DFT results

W(CO)6 adsorbed on clean TiN (100) facet (1.16 nm² supercell) was studied in transition-state theory on r2SCAN+rVV10 (remark: not checked against measurements), where its Arrhenius activation energy of molecular desorption (250 °C) equals 1.66 eV, its log10 of the prefactor of molecular desorption in s⁻¹ (250 °C) equals 19.4, its log10 of the rate constant of molecular desorption in s⁻¹ (150 °C) equals -0.4, its log10 of the rate constant of molecular desorption in s⁻¹ (250 °C) equals 3.4, its log10 of the rate constant of molecular desorption in s⁻¹ (350 °C) equals 6.0 and its log10 of the rate constant of molecular desorption in s⁻¹ (450 °C) equals 7.8.
Ta at the Σ9 (221)[1-10] symmetric tilt grain boundary in bcc Mo (replacing Mo, 1.12 solute atoms per nm²) was studied in PBEsol + Landauer transport (remark: the same calculation in r2SCAN missed its lab check on pure metals' clean boundaries; may not be converged), where its specific resistance added to the clean boundary's equals -0.063 fΩ m², its specific resistance equals 0.783 fΩ m², its mean electron reflection probability equals 49.2 % and its Landauer conductance per area equals 0.6289 ×10¹⁵ S/m².
Within DFT (r2SCAN), a Ga atom (bonded to 4 O at 1.83 to 1.90 Å) in amorphous InGaZnO4 with a low mass density of 4.75 g cm⁻³ (no defects, quench #7) (remark: such values missed their lab check; a learned potential made the glass) is found to have a quadrupole coupling C_Q of ⁷¹Ga of -18.2 MHz and a field-gradient asymmetry η of 0.89.
Within HSE06 ΔSCF on r2SCAN geometries, an In atom (with a share of the trapped electrons; neighbours O at 2.24, 2.26, 2.29, 2.30 and 2.34 Å; nearest metal Ga at 2.61 Å; 2.34 Å from the defect) at interstitial H (charge -1; as a hydroxyl; nearest metals In at 2.3 Å, In at 2.4 Å, In at 2.4 Å, In at 2.8 Å and In at 2.9 Å) in In-Ga-Zn oxide (amorphous, 3:1:2 metal atomic ratio) (remark: not checked against measurements; a learned potential made the glass; it may ionize in a larger cell; metals trap two of the electrons, and in HSE06 such forms are almost never as stable as charge +1; without the cell's charged background, about 0.2 eV higher per unit of positive charge) is found to have a core-level In 3d binding-energy shift (relative to its element's mean in the defect-free film) of -0.36 eV.